First-principles data

Hf<sub>2</sub>Pt<sub>2</sub>Cu<sub>2</sub>InAl (P-4m2) was studied in r2SCAN, where its bulk modulus equals 168 GPa.
Ba<sub>15</sub>GdMnSc<sub>15</sub>O<sub>40</sub> (P1) was studied in r2SCAN, where its bulk modulus equals 107 GPa.